Calculated properties

r²SCAN gives InGa3As2Bi2 (space group Amm2) a N(E) within ~0.2 eV of E_F of 0.035 states/eV per atom.
HSE predicts that Ag2In2SeS3 (space group C2) has a volume per atom of 26 Å3/atom.
r²SCAN predicts that Mg1 Sc2 Se2 Te2 (space group P1, no. 1) has an electron effective mass of 1.39 m₀.
r²SCAN gives η-AuSn4 (space group Ccce, no. 68) a N(E) within ~0.4 eV of E_F of 0.404 states/eV per atom.
r²SCAN gives Cr1 Nb1 O6 Sr2 (space group C2/m, no. 12) (+3% uniaxial deformation along [010]) (remark: not the ground state) a magnetic moment per atom of 0.3 Bohr magnetons per atom.
TASK gives As1 Ba2 O6 Ta1 (space group Fm-3m, no. 225) a directionally averaged hole effective mass (harmonic mean) of 0.321 m₀.
GGA-PBEsol predicts that Ge4 S1 Se1 Te2 (space group R3m, no. 160) (-1% isotropic strain within the (0001) plane) has a lowest optical-branch frequency at the BZ center (negative for an imaginary mode) of 53.54 cm-1.
N12 predicts that La1 Mg1 P2 Pt2 (space group P-3m1, no. 164) has a lowest optical-branch frequency at the BZ center (negative for an imaginary mode) of 66.43 cm-1.
r²SCAN gives Al3 As3 Ga1 Sb1 (space group Cm, no. 8) (-1.5% isotropic strain within the (100) plane) an E(ε) − E(0) of 5.601 meV/atom and an average of the two in-plane principal stresses (tension taken as positive) of -2.515 GPa.
LDA predicts that Ca2 Pb1 S3 (space group P-3m1, no. 164) has a calculated energy gap of 1.9 eV.
HSE predicts that Sc2CuGa3 (space group Pmm2) has a N(E) within ~0.4 eV of E_F of 0.419 states/eV per atom.
HSE gives Al2 C1 N1 Sc4 (space group P-3m1, no. 164) (remark: doubtful: it includes the strain energy of another functional's geometry) an E_f of -0.9 eV/atom.
MACE-MPA-0 (machine-learned potential) gives Ti2MoGe2Si4 (space group C222) a lowest optical-branch frequency at the BZ center (negative for an imaginary mode) of 150.8 cm-1.
MACE-MPA-0 (machine-learned potential) predicts that ScSbSe (space group P4/nmm) (+1.5% uniaxial strain along [001]) has a lowest optical-branch frequency at the BZ center (negative for an imaginary mode) of 53.21 cm-1.
MACE-MPA-0 (machine-learned potential) gives Al1 As3 Ga3 Sb1 (space group Pm, no. 6) a volume per atom of 25 Å3/atom.
GGA-PBEsol predicts that Ti4AuAg (space group P4/mmm) has a bulk modulus B of 136 GPa.